Computed values

## Ta$_{2}$WCo$_{9}$ (space group P4/mmm), neutral W vacancy, 48-atom cell
r²SCAN results
average outward breathing displacement of the defect's nearest neighbours: -0.040 Å
largest displacement of a host atom: 0.080 Å

## TiAl7 (space group C2/m), neutral Al vacancy (site 4 of 4), 32-atom cell
PBEsol results
average outward breathing displacement of the defect's nearest neighbours: 0.000 Å
largest displacement of a host atom: 0.071 Å

## Sr$_{2}$MnAsO$_{6}$ (space group I4/m), neutral Mn vacancy, 40-atom cell
PBEsol results
average outward breathing displacement of the defect's nearest neighbours: 0.153 Å
largest displacement of a host atom: 0.245 Å

## Zr$_{3}$InCN (space group P-3m1), neutral Zr antisite on the In site, 36-atom cell
r²SCAN results
average outward breathing displacement of the defect's nearest neighbours: -0.001 Å
largest displacement of a host atom: 0.044 Å

## scheelite ScVO$_{4}$, neutral vanadium vacancy, 24-atom cell
r²SCAN results
average outward breathing displacement of the defect's nearest neighbours: 0.195 Å
largest displacement of a host atom: 0.204 Å

## YSc$_{4}$AlN$_{6}$ (space group Cm), neutral Y antisite on the Sc site (site 2 of 4), 24-atom cell
r²SCAN results
average outward breathing displacement of the defect's nearest neighbours: 0.064 Å
largest displacement of a host atom: 0.068 Å

## Ag3InTiSe4 (space group P-43m), neutral Ag vacancy, 36-atom cell
r²SCAN results
average outward breathing displacement of the defect's nearest neighbours: -0.113 Å
largest displacement of a host atom: 0.115 Å

## ordered Si$_{0.25}$Ge$_{0.75}$C (space group Cm), neutral Ge antisite on the C site (site 2 of 4), 32-atom cell
r²SCAN results
average outward breathing displacement of the defect's nearest neighbours: 0.212 Å
largest displacement of a host atom: 0.296 Å

## WRh2Co (space group Ama2), neutral W-on-Co antisite, 32-atom cell
PBEsol results
average outward breathing displacement of the defect's nearest neighbours: 0.038 Å
largest displacement of a host atom: 0.056 Å

## Ti$_{4}$GaC$_{2}$ (space group Cmcm), neutral Ti vacancy (4-fold site), 42-atom cell
r²SCAN results
average outward breathing displacement of the defect's nearest neighbours: 0.139 Å
largest displacement of a host atom: 0.140 Å

## ScHf$_{5}$N$_{6}$ (space group C2/m), neutral Hf vacancy (site 3 of 3), 36-atom cell
r²SCAN results
average outward breathing displacement of the defect's nearest neighbours: 0.095 Å
largest displacement of a host atom: 0.119 Å

## ordered Sn$_{0.3125}$Ge$_{0.3125}$Si$_{0.375}$ (space group P1), neutral Sn antisite on the Ge site (site 1 of 5), 32-atom cell
r²SCAN results
average outward breathing displacement of the defect's nearest neighbours: 0.119 Å
largest displacement of a host atom: 0.162 Å

## Sc4In2AlN7 (space group Imm2), neutral N vacancy (site 4 of 7), 28-atom cell
r²SCAN results
average outward breathing displacement of the defect's nearest neighbours: 0.036 Å
largest displacement of a host atom: 0.111 Å

## Mg2RhIn3 (space group Pmma), neutral Mg-on-In antisite (8-fold site), 24-atom cell
r²SCAN results
average outward breathing displacement of the defect's nearest neighbours: 0.036 Å
largest displacement of a host atom: 0.153 Å

## zinc-blende SnC (space group F-43m), neutral Sn vacancy, 32-atom cell
r²SCAN results
average outward breathing displacement of the defect's nearest neighbours: 0.254 Å
largest displacement of a host atom: 0.254 Å

## BaGa$_{2}$SiSe$_{6}$ (space group P1), neutral Ga vacancy (site 2 of 2), 30-atom cell
r²SCAN results
average outward breathing displacement of the defect's nearest neighbours: -0.306 Å
largest displacement of a host atom: 1.215 Å

## TaPd$_{9}$Zn$_{2}$ (space group P4/mmm), neutral Pd vacancy (site 4 of 4), 48-atom cell
r²SCAN results
average outward breathing displacement of the defect's nearest neighbours: -0.060 Å
largest displacement of a host atom: 0.153 Å

## Zr$_{3}$NbS$_{8}$ (space group R-3m), neutral S vacancy (next to 1 Nb and 2 Zr), 24-atom cell
rVV10 results
remark: doubtful: the cell, or its vacuum, may be too small for this result
average outward breathing displacement of the defect's nearest neighbours: 0.297 Å
largest displacement of a host atom: 0.432 Å

## Sr$_{3}$PdSn$_{3}$Bi$_{2}$ (space group P31m), neutral Sn vacancy, 27-atom cell
r²SCAN results
average outward breathing displacement of the defect's nearest neighbours: 0.093 Å
largest displacement of a host atom: 0.355 Å

## MnPdO4 (space group C2/m), neutral O vacancy (next to 1 Mn and 2 Pd), 36-atom cell
r2SCAN+rVV10 results
remark: not the ground state
average outward breathing displacement of the defect's nearest neighbours: -0.020 Å
largest displacement of a host atom: 0.095 Å

## Sc$_{2}$S$_{3}$ (space group R-3), neutral Sc vacancy (site 1 of 3), 30-atom cell
r²SCAN results
average outward breathing displacement of the defect's nearest neighbours: 0.050 Å
largest displacement of a host atom: 0.278 Å

## SnSi$_{5}$ (space group P1), neutral Si vacancy (site 1 of 10), 36-atom cell
r²SCAN results
average outward breathing displacement of the defect's nearest neighbours: -0.467 Å
largest displacement of a host atom: 2.113 Å

## Mg$_{4}$RhGa (space group I4/mcm), neutral Ga vacancy, 24-atom cell
r²SCAN results
average outward breathing displacement of the defect's nearest neighbours: -0.043 Å
largest displacement of a host atom: 0.238 Å

## BaZnGa (space group P-6m2), neutral Ga vacancy, 24-atom cell
r²SCAN results
average outward breathing displacement of the defect's nearest neighbours: 0.238 Å
largest displacement of a host atom: 0.238 Å

## Zr3Ti3Ge2Si (space group P31m), neutral Ti vacancy, 27-atom cell
r²SCAN results
average outward breathing displacement of the defect's nearest neighbours: -0.016 Å
largest displacement of a host atom: 0.158 Å

## L12 YPd$_{3}$, neutral Pd vacancy, 32-atom cell
r²SCAN results
average outward breathing displacement of the defect's nearest neighbours: -0.018 Å
largest displacement of a host atom: 0.061 Å

## Sr$_{3}$Ag$_{2}$Ga$_{7}$ (space group C2/m), neutral Sr vacancy (20-fold site), 36-atom cell
r²SCAN results
average outward breathing displacement of the defect's nearest neighbours: -0.093 Å
largest displacement of a host atom: 0.525 Å

## ordered Ga$_{0.375}$Al$_{0.625}$As (space group Pmm2), neutral Ga vacancy (site 2 of 2), 64-atom cell
r²SCAN results
average outward breathing displacement of the defect's nearest neighbours: -0.146 Å
largest displacement of a host atom: 0.156 Å

## CaMg6Cu6 (space group P6/mmm), neutral Mg vacancy (14-fold site), 39-atom cell
r²SCAN results
average outward breathing displacement of the defect's nearest neighbours: -0.072 Å
largest displacement of a host atom: 2.505 Å

## Mo$_{2}$CoNi (space group P4/mmm), neutral Mo vacancy, 32-atom cell
r²SCAN results
average outward breathing displacement of the defect's nearest neighbours: -0.038 Å
largest displacement of a host atom: 0.062 Å

## Ni$_{3}$AgCu$_{4}$ (space group Pmm2), neutral Ni vacancy (next to 6 Cu and 6 Ni), 32-atom cell
r²SCAN results
average outward breathing displacement of the defect's nearest neighbours: -0.023 Å
largest displacement of a host atom: 0.053 Å

## MnS$_{2}$O$_{6}$F$_{2}$ (space group P-3), neutral F vacancy, 33-atom cell
r2SCAN+rVV10 results
average outward breathing displacement of the defect's nearest neighbours: -0.134 Å
largest displacement of a host atom: 0.134 Å